According to r2SCAN+U, RaThTi2O6 [P21] has a net spin moment of 0.20 μB per atom. At the r2SCAN+U level, LiMnFeO3 [C2221, #20] shows a net spin moment of 0.00 μB per atom. According to r²SCAN, SrPd [Cmcm, #63] has a net spin moment of 0.00 μB per atom. At the r2SCANh level, NaInS2 [R-3m, #166] shows a net spin moment of 0.00 μB per atom. At the r2SCAN+rVV10 level, MnBr3 (manganese tribromide) [P-1, #2] shows a net spin moment of 0.00 μB per atom. According to r²SCAN, BaFeRhAs2 [I-4m2, #119] has a net spin moment of 0.00 μB per atom. According to GGA-PBE, Y2Rh2In [P4/mbm, #127] has a net spin moment of 0.00 μB per atom. At the r2SCAN+rVV10 level, VO(OH) [P213] shows a net spin moment of 0.50 μB per atom. According to r2SCAN+U, Ba2MnGaO5 [Imma, #74] has a net spin moment of 0.44 μB per atom. According to r²SCAN, LiGaMo2O8 [P-1] has a net spin moment of 0.00 μB per atom. According to r²SCAN, Fe7RhN [P42/mmc, #131] has a net spin moment of 2.29 μB per atom. At the GGA-PBE level, Lu2FeGa6 [Fm-3m, #225] shows a net spin moment of 0.00 μB per atom. According to r²SCAN, Li2CuHfO4 [I-4m2, #119] has a net spin moment of 0.00 μB per atom. At the r2SCAN+rVV10 level, RbNaSnSe2 [Pnma, #62] shows a net spin moment of 0.00 μB per atom. At the r²SCAN level, ScHfFe4 [R-3m, #166] shows a net spin moment of 1.18 μB per atom. At the r²SCAN level, BaSrGeO4 [Pnma, #62] shows a net spin moment of 0.00 μB per atom.